Calculations on NbO₅Ta in No. 6 (P = 2.5 GPa) with r²SCAN yield a d_max from Nb to its first coordination shell of 2.245 Å and a volumetric change of -1.107 %.

Calculations on Nb₃O₁₀V in No. 1 (+0.8% equibiaxial strain in (001)) with r²SCAN yield a d_max from Nb to its first coordination shell of 2.330 Å and a lattice strain Δd/d_0 of the (001) planes of -0.470 %.

Calculations on Cr₂Nb₆Sn in No. 44 (-3% equibiaxial strain in (001)) with r²SCAN yield a d_max from Nb to its first coordination shell of 3.759 Å and a lattice strain Δd/d_0 of the (001) planes of 3.329 %.

Calculations on Nb6MoPd in Cmmm (at 3 GPa) with r²SCAN yield a d_max from Nb to its first coordination shell of 3.340 Å and a volumetric change of -1.482 %.

Calculations on AlNb₄ in No. 69 (-1.5% [001] uniaxial strain) with r²SCAN yield a d_max from Nb to its first coordination shell of 3.423 Å and an average transverse strain of 0.448 %.

Calculations on wolframite-type iron orthoniobate (-2% equibiaxial strain in (001)) with r²SCAN yield a d_max from Nb to its first coordination shell of 2.132 Å and a lattice strain Δd/d_0 of the (001) planes of 1.780 %.

With r²SCAN, we obtain for NbPd₄Ta in No. 65 a d_max from Nb to its first coordination shell of 2.838 Å.

With r²SCAN, we obtain for Br₂I₄NbRb₂ in No. 12 (+0.5% [100] uniaxial strain) a d_max from Nb to its first coordination shell of 2.830 Å.

Calculations on As₆MoNb₃ in No. 8 (P = 3 GPa) with r²SCAN yield a d_max from Nb to its first coordination shell of 2.681 Å and a volumetric change of -2.974 %.

With r²SCAN, we obtain for Nb3W3Mo2 in Cmm2 (+1% uniaxial strain along [100]) a d_max from Nb to its first coordination shell of 3.325 Å and an average transverse strain of -0.283 %.

Calculations on B₄Nb₃ in No. 71 with r²SCAN yield a d_max from Nb to its first coordination shell of 2.577 Å.

Calculations on C₅Nb₂Ta₃ in No. 71 with r²SCAN yield a d_max from Nb to its first coordination shell of 2.250 Å.

Calculations on GeNbO₄ in No. 65 (-2% equibiaxial strain in (001)) with r²SCAN yield a d_max from Nb to its first coordination shell of 2.050 Å and a lattice strain Δd/d_0 of the (001) planes of 1.743 %.

Calculations on NbNiSi3 in Cmmm (-0.8% uniaxial strain along [001]) with r²SCAN yield a d_max from Nb to its first coordination shell of 3.364 Å and an average transverse strain of 0.199 %.